We ran LAK ΔSCF on r2SCAN geometries on an In atom (with a share of the trapped electrons; neighbours O at 2.12, 2.14, 2.20, 2.24 and 2.36 Å; nearest metal Ga at 3.08 Å; 2.83 Å from the defect) at interstitial H (charge -1; as a hydroxyl; nearest metals In at 2.5 Å, Ga at 2.7 Å, In at 2.8 Å, In at 2.8 Å and Ga at 2.9 Å) in amorphous In-Ga oxide (In:Ga = 2:1) (remark: not checked against measurements; a learned potential made the glass; it may ionize in a larger cell; metals trap two of the electrons, and in HSE06 such forms are almost never as stable as charge +1; includes a lasting rearrangement of the glass; without the cell's charged background, about 0.2 eV higher per unit of positive charge) and found that its In 3d XPS binding energy shift vs. the mean over In atoms in the defect-free film is -0.19 eV.